Compound  Symmetry  Method  Average DOS within approximately ±0.2 eV of the Fermi level [states/eV per atom]  Average electron speed at the Fermi level [10⁵ m/s]
dhcp palladium  P6$_3$/mmc  RPBE  2.120  2.370